At the r2SCAN+rVV10 level, the reaction SnH4(g) + H* → SnH3* + H2(g) (exchange with a surface group; the two bonds swap partners) at a surface Ge atom on H-passivated Ge(001)-(2×1) (surface supercell of 2.56 nm²) shows a r(Sn-Ge), bond formed, in the product geometry of 2.61 Å.